Computed values

When a gold atom occupying an aluminum lattice site in Al₇BN₈ (space group Cm, monoclinic) (ordered alloy, Wyckoff position 4b, coordinated by 4 N at an average distance of 1.90 Å) is calculated with DD-RSH-CAM, the shortest Au–N bond length, q = -2 is 2.10 Å and the off-center distance of the Au dopant, charge state -2 is 0.49 Å.
We ran B3LYP-D4/C-PCM on the reaction in water in which HO₂⁻ oxidizes the Ge–Si bond of Ge(OSiH₃)₃-SiH₃ (a molecular model of SiGe underneath its native oxide) (stepwise oxidation mechanism, 3 additional explicit waters, etchant concentration 1 mol/L) (remark: this method missed its lab check; another path, with a much lower barrier, may be taken instead; ωB97M-V's barriers for Ge and SiGe are far above those from measured etch rates) and found that its Gibbs free energy rise ΔG (25 °C, between the two barrier-defining points of ωB97M-V) is 49.5 kJ/mol.
We ran r2SCAN+rVV10 on the etch step COF2(g) → COF (on 1 As) + F (on 1 Ga) (COF2 breaking its C-F bond) on clean (110) facet of GaAs (lateral cell size: 1.35 nm²) (remark: the saddle covers only a later part of the step) and found that its zero-point energy correction to the barrier relative to the adsorbed reactant is -0.06 eV and its ΔZPE (separated reactants → TS) is -0.04 eV.
We ran r2SCAN+rVV10 on rescaled rev-vdW-DF2 geometries on substitutional Rh at the Co site 0.1 Å below the Co/Si-terminated CoSi(100) surface (remark: the same calculation in rev-vdW-DF2 missed its lab check on pure metals; the slab may have a lower magnetic state; the clean slab may be magnetic) and found that its formation energy of substitutional Rh on the Co site, referenced to solid Rh and ferromagnetic solid Co is -1.02 eV.
When the transition state of the gas-phase ligand exchange Ni(dmap)2 + Si2H6 → NiH(dmap) + CH3N(CH3)CH2CH(CH3)OSiH2SiH3 (triplet path, step 2 of 2; dmap: 1-dimethylamino-2-propoxide) is calculated with ωB97X-D3(BJ), the Ni-O internuclear distance for the bond broken in going from reactants to products is 2.06 Å, the Mayer bond order of the Ni–O bond broken in the reaction is 0.59, the Si-H internuclear distance for the bond broken in going from reactants to products is 1.63 Å, the Mayer bond order of the Si–H bond broken in the reaction is 0.62, the nickel–hydrogen distance for the bond that the reaction forms is 1.69 Å and the Ni–H Mayer BO (bond made in the reaction) is 0.40.
When an Al atom (bonded to 1 O at 1.93 Å and 7 Ti at 2.74 to 3.10 Å; 3.1 Å from the defect's centre; in the electrode's outer plane) at a Ti vacancy (in the electrode's outer plane) in a stack of metal-insulator-metal stack (amorphous HfO₂, Ti₃AlC(001) electrodes) is calculated with LAK ΔSCF on r2SCAN geometries (remark: atoms' shifts narrowly missed their lab check; one small model of the interface; the stack's own moments are left out), the Al 2p core-electron binding energy (CEBE) from the Fermi level, with one-line calibration to experiment is 72.44 eV.
When an isolated Ag adatom on strained Rh(111) (in-plane εxx = εyy = −1.5%) is calculated with transition-state theory on RPBE with PBEsol's prefactor (remark: not checked against measurements; only a scale, as the barrier is under 3 kT), the jump rate per path along the easiest diffusion direction at 25 °C is 1.1e+11 s⁻¹, the jump rate per path along the easiest diffusion direction at 100 °C is 1.8e+11 s⁻¹, the jump rate per path along the easiest diffusion direction at 250 °C is 3.2e+11 s⁻¹ and the jump rate per path along the easiest diffusion direction at 400 °C is 4.3e+11 s⁻¹.
We ran G0W0@ωB97X-D3(BJ)//ωB97X-D3(BJ) on gaseous Ru(Me-amd)(CO)2 (name: dicarbonyl(N,N'-dimethylacetamidinato)ruthenium) (remark: not checked against measurements) and found that its negative of the energy of occupied level 25 relative to vacuum, counted from the highest, degenerate levels grouped is 29.1 eV and its negative of the energy of occupied level 26 relative to vacuum, counted from the highest, degenerate levels grouped is 34.1 eV.